First-principles data

InGaZnO₄ (amorphous, low density, 5.53 g/cm³), O atom (neighbours In at 2.07 Å (which has 4 O), Zn at 2.12 Å (4 O), In at 2.14 Å (5 O), In at 2.18 Å (5 O); 2.53 Å from the defect) at an O vacancy holding one H (charge +1; as H on metal; the missing O was bonded to 1 In, 1 Ga and 1 Zn; nearest metals Ga at 1.7 Å, Zn at 2.0 Å, In at 2.3 Å, Ga at 2.8 Å and Ga at 3.3 Å) by LAK ΔSCF on r2SCAN geometries (remark: not checked against measurements; a learned potential made the glass; includes a lasting rearrangement of the glass; without the cell's charged background, about 0.2 eV higher per unit of positive charge) => O 1s binding energy relative to the average for oxygen in the defect-free film 0.48 eV
bixbyite In2O3 [Ia-3], W on In's site next to interstitial O, charge +1, on the In site with 6 O at 2.13 to 2.23 Å, atom: O with 1 W at 1.93 Å and 3 In at 2.27 to 2.40 Å, 1.9 Å from the defect by HSE06 ΔSCF on r2SCAN geometries (remark: such values missed their lab check) => change in oxygen 1s binding energy from its perfect-crystal value 1.02 eV
amorphous In-Zn oxide (In:Zn = 1:3), O atom (neighbours Zn at 1.90 Å (which has 4 O), Zn at 1.95 Å (3 O), Zn at 2.03 Å (5 O), Zn at 2.06 Å (5 O); 3.19 Å from the defect) at an O vacancy holding one H (charge -1; as H on metal; the missing O was bonded to 1 In and 3 Zn; nearest metals Zn at 1.9 Å, Zn at 2.0 Å, Zn at 2.1 Å, In at 2.1 Å and Zn at 3.0 Å) by r2SCAN ΔSCF (remark: not checked against measurements; a learned potential made the glass; it may ionize in a larger cell; metals trap two of the electrons, and in HSE06 such forms are almost never as stable as charge +1; without the cell's charged background, about 0.2 eV higher per unit of positive charge) => O 1s binding energy relative to the average for oxygen in the defect-free film -0.90 eV
amorphous In-Zn-O with In:Zn = 1:1, O atom (neighbours In at 2.09 Å (which has 5 O), In at 2.19 Å (6 O), In at 2.28 Å (6 O), In at 2.34 Å (5 O); 2.37 Å from the defect) at an O vacancy (charge +2; the missing O was bonded to 3 In and 1 Zn; nearest metals Zn at 2.1 Å, In at 2.2 Å, In at 2.5 Å, In at 2.7 Å and Zn at 3.4 Å) by HSE06 ΔSCF on r2SCAN geometries (remark: not checked against measurements; a learned potential made the glass; without the cell's charged background, about 0.2 eV higher per unit of positive charge) => O 1s binding energy relative to the average for oxygen in the defect-free film 0.28 eV
quartz (silica) [P3₂21], F(O), charge +1, atom: O with 2 Si at 1.58 to 1.64 Å, 2.6 Å from the defect by r2SCAN ΔSCF (remark: such values missed their lab check) => change in oxygen 1s binding energy from its perfect-crystal value 1.54 eV, initial-state contribution to the O 1s core-level shift relative to the perfect crystal 1.54 eV, ΔEB(O 1s) due to final-state effects (vs. the pristine host) 0.00 eV
amorphous In-Ga-Zn oxide (In:Ga:Zn = 1:3:2), O atom (neighbours Ga at 1.85 Å (which has 4 O), Zn at 2.05 Å (5 O), In at 2.19 Å (4 O), In at 2.39 Å (6 O); 2.62 Å from the defect) at interstitial H (charge -1; as H on metal; nearest metals In at 1.8 Å, Zn at 2.0 Å, In at 2.8 Å, Ga at 2.9 Å and Zn at 3.2 Å) by HSE06 ΔSCF on r2SCAN geometries (remark: not checked against measurements; a learned potential made the glass; usually not the lowest form at this charge; without the cell's charged background, about 0.2 eV higher per unit of positive charge) => O 1s binding energy relative to the average for oxygen in the defect-free film -0.46 eV
wurtzite zinc oxide [P6₃mc], Br(O), charge +1, atom: O with 4 Zn at 1.93 to 1.98 Å, 3.3 Å from the defect by r2SCAN ΔSCF (remark: such values missed their lab check) => change in oxygen 1s binding energy from its perfect-crystal value 0.48 eV, initial-state contribution to the O 1s core-level shift relative to the perfect crystal 0.49 eV, ΔEB(O 1s) due to final-state effects (vs. the pristine host) -0.01 eV
SiO₂ on the polar planes of GaN, O atom (bonded to 3 Si at 1.75 to 1.82 Å; 4.6 Å from the defect's centre; 4.4 Å into the amorphous SiO2 from the interface at the Ga face (0001) of GaN) at an O vacancy (charge +2; 3.6 Å into the amorphous SiO2 from the interface at the Ga face (0001) of GaN) in a stack by PBEsol ΔSCF on HSE06 geometries (remark: atoms' shifts narrowly missed their lab check; one small model of the interface; atoms move off their sites) => O 1s core-level shift (CLS) referenced to the same atom in the defect-free cell 2.82 eV, contribution of initial-state effects to the oxygen 1s XPS shift compared with the same atom without the defect 3.17 eV, final-state contribution to the O 1s core-level shift relative to the same atom without the defect -0.35 eV